## WICl3 (C2/c, no. 15)
r2SCAN+U+rVV10 results
m*_h,b: 4.8 m0
hole effective mass at 16 degrees from the crystallographic a direction: 5.1 m0
m_h* (16° from c*): 13 m0

## Mn5SbP6O24 (P1, no. 1)
r2SCAN+U results
effective hole mass at 11 degrees from the direction perpendicular to the a–c plane: 2.5 m0
m*_h (12° off [10−1]): 2.9 m0
m*_h (11° off [101]): 3.9 m0

## K2FeVS4 (Fddd)
r2SCAN+rVV10 results
m*_h,a: 4.0 m0

## VAg2LiO4 (I-4, no. 82)
r²SCAN results
hole effective mass in the ab plane: 2.8 m0
c-axis hole effective mass: 11 m0

## Ruddlesden-Popper Al2Gd2SrO7
r²SCAN results
hole effective mass in the ab plane: 1.4 m0
c-axis hole effective mass: 3.2 m0

## AsO2 (Pc, no. 7)
r2SCAN+rVV10 results
m*_h,b: 1.3 m0
m*_h,a: 1.6 m0
out-of-plane hole effective mass (⊥ ab): 8.5 m0

## C5H8N4O3 (P21, no. 4)
r2SCAN+rVV10 results
m*_h,a: 2.9 m0
m*_h,b: 19 m0

## AlHgF5 (Immm, no. 71)
r²SCAN results
m*_h,a: 3.0 m0
m*_h,b: 7.1 m0
c-axis hole effective mass: 37 m0

## C18H18Cl2N2 (P21/c, no. 14)
r2SCAN+rVV10 results
m_h* (19° from c*): 4.1 m0
m*_h,b: 4.8 m0
hole effective mass at 19 degrees from the crystallographic a direction: 18 m0

## TbBiI6 (C2)
r2SCAN+rVV10 results
m_h at 7° to the (100) plane normal: 1.1 m0
hole effective mass at 7 degrees from the crystallographic c direction: 1.8 m0
m*_h,b: 2.4 m0

## C17H19ClN2O (P-1, no. 2)
r2SCAN+rVV10 results
effective hole mass at 13 degrees from the direction perpendicular to the a–c plane: 17 m0
m_h at 21° to the (100) plane normal: 38 m0

## Na2CmF6 (P-3, no. 147)
r²SCAN results
hole effective mass in the ab plane: 9.3 m0
c-axis hole effective mass: 7.8 m0

## BaAl(BO3)F2 (P-62c)
r²SCAN results
hole effective mass in the ab plane: 3.9 m0
c-axis hole effective mass: 28 m0

## VLiRb2Br6 (C2/m, no. 12)
r2SCAN+U+rVV10 results
m*_h (26° off [10−1]): 8.9 m0
m*_h (11° off [101]): 11 m0
m*_h,b: 13 m0

## C8H9F8N4NiP (C2/c, no. 15)
r2SCAN+rVV10 results
m*_h,b: 15 m0
m*_h,a: 22 m0

## PtS2O6F2 (P-3, no. 147)
r2SCAN+rVV10 results
hole effective mass in the ab plane: 2.7 m0

## InYO3 (R-3c, no. 167)
r²SCAN results
hole effective mass in the ab plane: 1.7 m0
c-axis hole effective mass: 1.6 m0

## LiEu4(CN2)3I3 (P63/mmc)
r²SCAN results
c-axis hole effective mass: 25 m0

## BiTl5Se4 (C2/m, no. 12)
r2SCAN+rVV10 results
m*_h,b: 0.30 m0
m_h* (4° from c*): 0.32 m0
hole effective mass at 4 degrees from the crystallographic a direction: 1.8 m0

## C4H10CdCl4F6N2 (C2/c, no. 15)
r2SCAN+rVV10 results
c-axis hole effective mass: 2.1 m0
m*_h,b: 2.2 m0

## CuAgTl2Cl4 (I-42m, no. 121)
r2SCAN+rVV10 results
hole effective mass in the ab plane: 6.5 m0
c-axis hole effective mass: 4.0 m0

## C14H15BrClN3O3 (P-1, no. 2)
r2SCAN+rVV10 results
m*_h (19° off [101]): 1.9 m0
hole effective mass at 16° from the b axis: 11 m0
m*_h (2° off [10−1]): 22 m0

## C13H12N2O4S2 (P-1)
r2SCAN+rVV10 results
hole effective mass at 19° from the b axis: 1.9 m0
m*_h (26° off [1−10]): 2.3 m0

## Tl4Y3NpSe8 (R-3m)
r2SCAN+rVV10 results
hole effective mass in the ab plane: 0.92 m0
c-axis hole effective mass: 7.1 m0